- ZrPtGe [F-43m]: r²SCAN density 10.15 g/cm³, energy above competing phases -222 meV/atom, cohesive energy 6.21 eV/atom
- KNa₂B₃O₆ [Cc], treated as non-magnetic: r²SCAN density 2.46 g/cm³, cohesive energy 5.65 eV/atom
- SrTiO3 [R3m]: r²SCAN density 5.09 g/cm³, energy above competing phases -47 meV/atom, cohesive energy 6.45 eV/atom [measured: SrTiO3 (cubic, Pm-3m): density 5.1 g/cm³ (298 K)]
- NaAlSe₂ [I4̄2d]: r²SCAN+rVV10 density 3.37 g/cm³, energy above competing phases -54 meV/atom, cohesive energy 3.78 eV/atom
- Sr₂LaNbO₆ [P2₁]: r²SCAN density 5.58 g/cm³, energy above competing phases 5 meV/atom, cohesive energy 6.40 eV/atom
- Rb₈CdBr₁₀F₄₀ [I422]: r²SCAN+rVV10 density 3.63 g/cm³, energy above competing phases 16 meV/atom, cohesive energy 2.68 eV/atom
- Pb2WO5 [Cc]: PBEsol density 9.54 g/cm³
- Li₃MnOF₃ [Pmmn]: r²SCAN+U density 2.98 g/cm³, energy above competing phases 65 meV/atom
- Tl₂InBr₂Cl [P3̄m1]: r²SCAN+rVV10 density 6.75 g/cm³, energy above competing phases 30 meV/atom, cohesive energy 2.89 eV/atom
- BiSbCl₄ [P1]: r²SCAN+rVV10 density 4.50 g/cm³, cohesive energy 2.70 eV/atom
- TiNbCCl₂ [P3m1]: PBEsol density 4.51 g/cm³, states at Fermi level 0.25 per eV per atom
- YInS₂ [P3̄m1]: optB86b-vdW density 4.33 g/cm³, energy above competing phases 69 meV/atom